Calculated properties

[MACE-MPA-0 (machine-learned potential)] tetragonal Y5Sc4In4 (I4/m, No. 87): formation enthalpy = -0.34 eV/atom
[GGA-PBEsol] tetragonal FeNi6 (I4/mmm, No. 139): formation enthalpy = -0.02 eV/atom
[GGA-PBEsol] orthorhombic NbRhNi2 (Pmmn, No. 59): formation enthalpy = -0.40 eV/atom
[MACE-MPA-0 (machine-learned potential)] cubic Ba6SnGeO2 (Fm-3m, No. 225): formation enthalpy = -1.38 eV/atom
[r²SCAN] trigonal BaCaIrZn6 (P3m1, No. 156): formation enthalpy = -0.21 eV/atom
[SevenNet-0 (machine-learned potential)] tetragonal Cd4ZnS5 (I-4, No. 82): formation enthalpy = -0.67 eV/atom
[HSE] tetragonal TiCuSn4 (P4/mcc, No. 124) (remark: doubtful: it includes the strain energy of another functional's geometry): formation enthalpy = -0.02 eV/atom
[PET-OMat-S (machine-learned potential)] orthorhombic LaFe2C2 (Fddd, No. 70): formation enthalpy = -0.24 eV/atom